Compound, Symmetry, System, Method, Remark, Result
monoclinic hafnium oxide, "P2_1/c, No. 14", "substitutional Ta on the Hf site complexed with substitutional N on the O site, in its lowest form at each charge", r²SCAN, its two charges lie on unlike sites or axes; not checked against measurements, "(0/1−) CTL above the VBM 4.30 eV; dε(0/-1)/dP, referenced to the VBM 20 meV/GPa; pressure coefficient of E_C − ε(0/-1) -14 meV/GPa"
Br_Se defect in a free-standing 1T-PtSe2 monolayer, -, -, HSE, a charge is only barely stable; such values missed their lab check, (0/1−) CTL above the VBM 1.84 eV; (0/1−) CTL below the CBM 0.14 eV; position of the 0/-1 defect transition level relative to E_vac -4.29 eV
2H-molybdenum disulfide, -, "substitutional C on the S site, net spin 0 μB at charge 0 and 1 μB at charge -1", r²SCAN, this method missed its lab check, (0/1−) CTL above the VBM 0.38 eV; (0/1−) CTL below the CBM 0.61 eV
alpha-alumina, -, "substitutional Tc on the Al site, in its lowest form at each charge", DD-r2SCAN, not checked against measurements, "(0/1−) CTL above the VBM 6.63 eV; dε(0/-1)/dP, referenced to the VBM 12 meV/GPa; pressure coefficient of E_C − ε(0/-1) 38 meV/GPa"
HfZrO4, Cmmm, Cr on Zr's site, r2SCAN with HSE06 band edges, less sure for a partly filled d or f shell; the host's gap may be too narrow; this method missed its lab check, (1−/2−) CTL above the VBM 4.69 eV; (1−/2−) CTL below the CBM 0.61 eV
4H-SiC, P63mc, "C on Si's site next to Cl on C's site, on the hexagonal site of C and the quasi-cubic site of Si, net spin 0 μB at charge +3 and 1 μB at charge +2, in a metastable form at charge +2", DD-r2SCAN, -, (3+/2+) CTL above the VBM 1.00 eV; (3+/2+) CTL below the CBM 2.50 eV
wurtzite gallium nitride, "P6_3mc, No. 186", "substitutional Mg on the Ga site complexed with substitutional Be on the Ga site, net spin 1 μB at charge +1 and 0 μB at charge 0", HSE, one charge is never the lowest (negative U); the spin is unsure, (1+/0) CTL above the VBM 0.46 eV; (1+/0) CTL below the CBM 2.75 eV
GaAlSb2, P-4m2, "Ir on Al's site, an ordered alloy", DD-RSH-CAM, "spin-orbit coupling matters here, and is left out; less sure for a partly filled d or f shell; a lower state may be missing", (1+/0) CTL above the VBM 0.32 eV; (1+/0) CTL below the CBM 0.84 eV; (0/1−) CTL above the VBM 0.75 eV; (0/1−) CTL below the CBM 0.41 eV
wurtzite beryllium oxide, "P6_3mc, No. 186", substitutional Ce on the Be site, DD-RSH-CAM, less sure for a partly filled d or f shell; a charge may not be stable; the host's gap may be too wide; not checked against measurements, (0/1−) CTL above the VBM 9.66 eV; (0/1−) CTL below the CBM 2.01 eV; (1−/2−) CTL above the VBM 9.89 eV; (1−/2−) CTL below the CBM 1.77 eV; (3−/4−) CTL above the VBM 11.56 eV; (3−/4−) CTL below the CBM 0.10 eV
beta-silicon nitride, -, "H at an interstitial site complexed with substitutional O on the N site, on the N site with 3 Si neighbours at a mean 1.73 Å, net spin 1 μB at charge -1 and 0 μB at charge -2, in a metastable form at charge -2", HSE, one charge is never the lowest (negative U); the pair isn't bound at some charges, (1−/2−) CTL above the VBM 5.34 eV; (1−/2−) CTL below the CBM 0.43 eV
α-bismuth selenide, -, Pd at an interstitial site, HSE, "a lower state may be missing; spin-orbit coupling matters here, and is left out; less sure for a partly filled d or f shell; a charge may not be stable; this method missed its lab check", (3+/2+) CTL above the VBM 0.03 eV; (3+/2+) CTL below the CBM 0.81 eV; (2+/1+) CTL above the VBM 0.19 eV; (2+/1+) CTL below the CBM 0.64 eV
Zn2SnO4, P4122, Ga on Sn's site, r2SCAN with HSE06 band edges, may be too deep; the host's gap may be too narrow; the carriers probably lie mostly on the host's atoms; this method missed its lab check, (0/1−) CTL above the VBM 1.20 eV; (0/1−) CTL below the CBM 2.07 eV
Ti atom inserted into amorphous Si4O5N2, -, mean over cells' lowest sites, PBEsol on r2SCAN geometries, not checked against measurements; a learned potential made the glass, (1+/0) CTL above the VBM 1.85 eV
zircon-type hafnium silicate, -, "substitutional Zn on the Hf site, net spin 2 μB at charge +2 and 1 μB at charge +1", HISS, the same atoms are lower as another defect; this method missed its lab check, (2+/1+) CTL above the VBM 0.62 eV; (2+/1+) CTL below the CBM 7.59 eV
InAl3P4, "P-43m, No. 215", "substitutional Mo on the Al site, an ordered alloy", r2SCAN with HSE06 band edges, less sure for a partly filled d or f shell; the host's gap may be too narrow, (1+/0) CTL above the VBM 1.38 eV; (1+/0) CTL below the CBM 1.02 eV; (0/1−) CTL above the VBM 2.13 eV; (0/1−) CTL below the CBM 0.27 eV
Ga3AlP4, "P-43m, No. 215", "substitutional C on the P site, an ordered alloy", HSE06 + a hydrogenic model with r2SCAN's band mass, not checked against measurements, (0/1−) CTL above the VBM 0.08 eV; (0/1−) CTL below the CBM 2.21 eV
Pb2ZrTiO6 (PZT 50/50), "R3m, No. 160", substitutional Cr on the Zr site, DD-RSH-CAM, less sure for a partly filled d or f shell; a charge may not be stable; this method missed its lab check, (2+/1+) CTL above the VBM 0.38 eV
Al on Sn's site in free-standing monolayer SnS (puckered), -, -, rev-vdW-DF2, such values missed their lab check, (1+/0) CTL above the VBM 1.16 eV; (1+/0) CTL below the CBM 0.34 eV; position of the +1/0 defect transition level relative to E_vac -3.63 eV; (0/1−) CTL above the VBM 1.25 eV; (0/1−) CTL below the CBM 0.25 eV; position of the 0/-1 defect transition level relative to E_vac -3.54 eV
w-aluminum nitride, -, "substitutional Zr on the Al site complexed with substitutional B on the Al site, in its lowest form at each charge", r²SCAN, not checked against measurements, "(1+/0) CTL above the VBM 3.78 eV; dε(+1/0)/dP, referenced to the VBM 6 meV/GPa; pressure coefficient of E_C − ε(+1/0) 37 meV/GPa"
Ti atom inserted into amorphous Si2N2O, -, mean over cells' lowest sites, r²SCAN, not checked against measurements; a learned potential made the glass; the guest binds to a flaw of the glass in some cells; inside a band, (3+/2+) CTL above the VBM -0.58 eV
bixbyite indium oxide, "Ia-3, No. 206", "In vacancy defect complexed with substitutional Ga on the In site, on the In site with 6 O neighbours at a mean 2.19 Å and the In site with 6 O neighbours at a mean 2.19 Å, net spin 1 μB at charge -2 and 0 μB at charge -3, in a metastable form at charge -3", r²SCAN, one charge is never the lowest (negative U); this method missed its lab check, (2−/3−) CTL above the VBM 1.47 eV; (2−/3−) CTL below the CBM 0.19 eV
rhombohedral barium titanate, "R3m, No. 160", substitutional Au on the Ba site, HSE, "spin-orbit coupling matters here, and is left out; less sure for a partly filled d or f shell; the host's gap is unsure", (1+/1−) CTL above the VBM 2.05 eV; (1+/1−) CTL below the CBM 2.11 eV
bixbyite yttrium oxide, -, "O vacancy defect complexed with substitutional Zr on the Y site, in its lowest form at each charge", HSEsol, not checked against measurements, "(1+/0) CTL above the VBM 5.01 eV; dε(+1/0)/dP, referenced to the VBM 15 meV/GPa; pressure coefficient of E_C − ε(+1/0) 12 meV/GPa"
cubic indium phosphide, "F-43m, No. 216", "substitutional Ag on the In site, net spin 2 μB at charge 0 and 1 μB at charge -1", HISS, this method missed its lab check, (0/1−) CTL above the VBM 0.43 eV; (0/1−) CTL below the CBM 1.30 eV
InGaZnO4 (IGZO), "P2/m, No. 10", "In vacancy defect complexed with substitutional Al on the Zn site, with its cations ordered, on the In site with 6 O neighbours at a mean 2.19 Å, net spin 1 μB at charge -1 and 0 μB at charge -2", HISS, this method missed its lab check, (1−/2−) CTL above the VBM 1.87 eV; (1−/2−) CTL below the CBM 2.17 eV
diamond cubic silicon, -, "substitutional Se dopant complexed with a substitutional Se dopant, in its lowest form at each charge", HSE, -, "(2+/1+) CTL above the VBM 0.75 eV; dε(+2/+1)/dP, referenced to the VBM -9 meV/GPa; pressure coefficient of E_C − ε(+2/+1) -8 meV/GPa"
Al7BN8, "Cm, No. 8", "Cr at an interstitial site, an ordered alloy", DD-RSH-CAM, a lower state may be missing; less sure for a partly filled d or f shell; this method missed its lab check, (3+/1+) CTL above the VBM 2.76 eV; (3+/1+) CTL below the CBM 3.13 eV; (1+/0) CTL above the VBM 3.66 eV; (1+/0) CTL below the CBM 2.23 eV
tetragonal germanium dioxide, -, substitutional vanadium on the Ge site, DD-RSH-CAM, less sure for a partly filled d or f shell; the host's gap may be too wide; this method missed its lab check, (1+/0) CTL above the VBM 0.99 eV; (1+/0) CTL below the CBM 4.21 eV; (0/1−) CTL above the VBM 3.03 eV; (0/1−) CTL below the CBM 2.16 eV
Si_Se defect in a free-standing 1T-ZrSe2 monolayer, -, -, HSE, depends on the cell's size; one charge is never the lowest in HSE06 (negative U); such values missed their lab check, (0/1−) CTL above the VBM 1.09 eV; (0/1−) CTL below the CBM 0.11 eV; position of the 0/-1 defect transition level relative to E_vac -5.09 eV
Cl on N's site beside Cl on N's site in free-standing monolayer h-BN, -, -, dielectric-dependent range-separated hybrid r2SCAN, the same atoms are lower as another defect; an unsure charge correction; such values missed their lab check, (2+/1+) CTL above the VBM 0.81 eV; position of the +2/+1 defect transition level relative to E_vac -7.04 eV
ferroelectric LiNbO3, R3c, Gd on Nb's site, DD-RSH-CAM, 4f levels left out, (4+/2−) CTL above the VBM 2.23 eV; (4+/2−) CTL below the CBM 3.96 eV
Ti on Mo's site beside a vacancy of Te in free-standing monolayer 2H-MoTe2, -, -, r2SCAN+rVV10+SOC, such values missed their lab check, (0/1−) CTL above the VBM 0.59 eV; (0/1−) CTL below the CBM 0.45 eV